{"compound": "gaseous AlH3(SMe2)⁺", "system": "doublet, cation of: (dimethyl sulfide)trihydridoaluminium", "method": "ωB97X-D3(BJ)", "maximum H-Al-S angle [deg]": 115}